| Compound | Space group | Case | Functional | Atomic volume [Å³ per atom] |
|---|---|---|---|---|
| B20 CoGe | P213 | -1.2% biaxial strain in the (001) plane | PET-OMat-S (machine-learned potential) | 12 |